DFT results

formula & space group & method & remark & formation energy [eV/atom] & experiment \\
\hline
CdGaSbS & R3m, #160 & WC & doubtful: it includes the strain energy of another functional's geometry & -0.4 & - \\
NbTiMoTe6 & P3m1 & PET-OMat-S (machine-learned potential) & doubtful: it includes the strain energy of another functional's geometry & -0.4 & - \\
Zr$_2$Ge & P4/nmm, #129 & GGA-PBEsol & - & -0.7 & - \\
Y$_2$ZnIn & P4/mmm, #123 & HSE & doubtful: it includes the strain energy of another functional's geometry & -0.5 & - \\
AgInSe$_2$ (AISe) & R$\bar{3}$m, #166 & WC & doubtful: it includes the strain energy of another functional's geometry & -0.3 & AgInSe2 (I-42d): formation enthalpy -241.8 kJ/mol \\
La$_2$Co & R$\bar{3}$m, #166 & GGA-PBEsol & - & 0.0 & - \\
CuB2SiO6 & R-3 & GAM & - & -1.7 & - \\
Co$_2$WGe$_3$ & P$\bar{4}$m2, #115 & MACE-MPA-0 (machine-learned potential) & - & -0.1 & - \\
NiMo & Pm$\bar{3}$m, #221 & PET-OMat-S (machine-learned potential) & - & 0.3 & - \\
CuScTe$_2$ & I$\bar{4}$2d, #122 & r²SCAN & - & -0.8 & - \\
Ti$_3$N & P6$_3$22, #182 & MACE-MPA-0 (machine-learned potential) & - & -1.0 & - \\
Pb2HgSTe2 & I4/mmm & revTPSS & doubtful: it includes the strain energy of another functional's geometry & -0.2 & - \\
MnAs$_2$Se$_2$ & P$\bar{3}$m1, #164 & rev-vdW-DF2 & - & -0.1 & - \\
GePtO$_4$ & I4$_1$md, #109 & TM & - & -1.2 & - \\
TaRh & P4/mmm, #123 & optB88-vdW & doubtful: it includes the strain energy of another functional's geometry & -0.5 & - \\
Sn$_2$Ge$_3$Se$_2$Te$_3$ & C2/m, #12 & r²SCAN & - & -0.1 & - \\
Cs$_2$Sr$_2$STe$_2$ & C2/m, #12 & HSE & - & -1.6 & - \\
Ta$_2$Ru$_4$NiRh & P4/mmm, #123 & TM & doubtful: it includes the strain energy of another functional's geometry & -0.3 & - \\
Fe10Ga5Sn & Immm & WC & doubtful: it includes the strain energy of another functional's geometry & 0.0 & - \\
Ca2SnO4 & I4/mmm & GGA-PBEsol & - & -2.5 & - \\
C28H24N2O4S4 & P-1 & r2SCAN+D3(BJ) & doubtful: the cell isn't fully relaxed & -0.2 & - \\
AlB2-type CrB2 & P6/mmm & PET-OMat-S (machine-learned potential) & - & -0.3 & formation enthalpy -31 kcal/mol (C32, hexagonal) \\
La2Ir3CuTl4 & P-4m2 & optPBE-vdW & - & -0.1 & - \\
ErOs$_2$ & Fd$\bar{3}$m, #227 & GGA-PBEsol & - & -0.2 & - \\